compound & space group & theory & net magnetic moment [μB/atom] \\
\hline
Pb3Ti2O7 & #44 & DFT-r2SCAN & 0.00 \\